Simulation summary

## dried amorphous SiO2, with strained, exposed Si and 1.4 free OH per nm², surface O atom (bonded to 2 Si, and to Hf of the adsorbate; 0.5 Å below the adsorbate-free surface's top heavy atom) beside intact adsorbed Hf(NEtMe)4, coverage 0.69 per nm²
r2SCAN on r2SCAN+rVV10 geometries results
remark: one small patch, and a learned potential made the glass; the surface is metastable, as it has a lower form; at best metastable, as a reacted form is lower
Bader charge of O (ground state): -1.58 e
Bader charge of O (with the core hole, counting its charge): -0.93 e

## bare Si(100), with buckled dimers (p(2×2)), reaction HfCl4 → HfCl3* + Cl* (dissociative adsorption), 1.18 nm² cell
r2SCAN+rVV10 results
remark: this method missed its lab check on barriers; a lower path may exist; no saddle was found
activation barrier (from the start of the path): 0.00 eV